Pb2ZnTeO6 [R3, no. 146], element: Te by PBEsol, harmonic => PBEsol frequency of the lowest zone-center optical mode (imaginary given as negative) 56 1/cm, highest Γ-point phonon frequency without LO-TO splitting (PBEsol) 678 1/cm, min ωph(q) over cell-doubling q (PBEsol, < 0 if imaginary) 41 1/cm, largest imaginary phonon frequency from PBEsol (shown as negative, 0 if none) 0 1/cm, upper edge of the PBEsol phonon spectrum 684 1/cm, centroid of the PBEsol phonon density of states 271 1/cm
CsAc2CuSeS3 [Cmcm, no. 63], element: Cu by PBEsol, harmonic => PBEsol frequency of the lowest zone-center optical mode (imaginary given as negative) 34 1/cm, highest Γ-point phonon frequency without LO-TO splitting (PBEsol) 323 1/cm, min ωph(q) over cell-doubling q (PBEsol, < 0 if imaginary) 21 1/cm, largest imaginary phonon frequency from PBEsol (shown as negative, 0 if none) 0 1/cm, upper edge of the PBEsol phonon spectrum 330 1/cm, centroid of the PBEsol phonon density of states 135 1/cm